Computed values

amorphous HfO2 with 6.7 OH per 100 Å² of surface, reaction O-H* + GaMe3 → O-GaMe2* + CH4 (GaMe3 = trimethylgallium) at a full inhibitor layer of aniline (bound by aniline + OH* → C6H6N* + H2O; 4.2 per nm²), A = 1.19 nm², P = 10 Pa
functional: transition-state theory on optB88-vdW//r²SCAN+rVV10
remark: not checked against measurements; one patch of a glass that a learned potential made; with estimated vibrations
Arrhenius activation energy of the reaction from the adsorbed state (250 °C): 1.35 eV
log10 of the rate constant of the reaction from the adsorbed state in s⁻¹ (250 °C): -5.0
log10 of the reverse rate constant in s⁻¹ (250 °C): -9.3
Arrhenius activation energy of desorption of the gaseous product (250 °C): 0.07 eV
log10 of the rate constant of desorption of the gaseous product in s⁻¹ (250 °C): 11.9
log10 of the reaction probability per collision (250 °C): -16.0

bare TiN(100), reaction Mo(CO)6 → Mo(CO)5* + CO* at a full inhibitor layer of benzenethiol (bound by PhSH → C6H5S* + ½ H2; 2.8 per nm²), less one molecule per cell,, 1.78 nm² cell, gas at 10 Pa
functional: transition-state theory on optB88-vdW//r²SCAN+rVV10
remark: not checked against measurements; its electronic state is in doubt; the inhibitors move aside, over an unknown barrier; with estimated vibrations
Arrhenius activation energy of the reaction from the adsorbed state (250 °C): 1.09 eV
log10 of the rate constant of the reaction from the adsorbed state in s⁻¹ (250 °C): 2.6
log10 of the forward rate per site in s⁻¹, ignoring the reverse reaction (250 °C): -1.7

bare Ru(0001), reaction Hf(NMe2)4 → C8H23HfN4* + H* (by C-H scission; Hf(NMe2)4 = tetrakis(dimethylamido)hafnium) at a full inhibitor layer of pentanenitrile (bound by BuCN → C5H8N* + ½ H2; 2.5 per nm²), less one molecule per cell,, 1.57 nm² cell, gas at 10 Pa
functional: transition-state theory on rev-vdW-DF2//r²SCAN+rVV10
remark: not checked against measurements; a higher saddle may lie on the way; an unconfirmed saddle; with estimated vibrations
Arrhenius activation energy of the reaction from the adsorbed state (250 °C): 0.25 eV
log10 of the rate constant of the reaction from the adsorbed state in s⁻¹ (250 °C): 10.7
log10 of the reaction probability per collision (250 °C): 0.0

model SiOCH: methylated a-SiO2, 2.8 Si-CH3 nm⁻², 1.4 OH nm⁻², reaction O-H* + Ru(acac)2(CO)2 → O-Ru(acac)(CO)2* + Hacac (Ru(acac)2(CO)2 = bis(acetylacetonato)dicarbonylruthenium) at a full inhibitor layer of (dimethylamino)trimethylsilane (bound by SiMe3(NMe2) + H* → SiC3H9* + C2H7N; 0.7 per nm²), A = 1.45 nm², P = 10 Pa
functional: transition-state theory on ωB97M-V//r²SCAN+rVV10
remark: not checked against measurements; from a constrained structure, not a true saddle; one patch of a glass that a learned potential made; the slab may have a lower form; the top may be a constrained point on the way into the layer; with estimated vibrations
Arrhenius activation energy of the reaction from the adsorbed state (250 °C): 1.61 eV
log10 of the rate constant of the reaction from the adsorbed state in s⁻¹ (250 °C): -3.8
log10 of the reverse rate constant in s⁻¹ (250 °C): 9.1
log10 of the reaction probability per collision (250 °C): -16.1